DFT results

Crystal; Space group; Case; Method; Remark; ²⁵Mg nuclear quadrupole coupling constant [MHz]; Integrated spin magnetization in the atom's Voronoi volume [electrons]
Mg1 O1; No. 225; H–Sc complex (Hᵢ–Sc_Mg), charge +1, spin 1/2, about C3v symmetry, nucleus: Mg with 6 O at 2.08 to 2.11 Å, 3.38 Å from the atom with the most spin, mean of 3 alike; r²SCAN on HSE06 geometries; this charge is never the stable one; -1.01; 0.003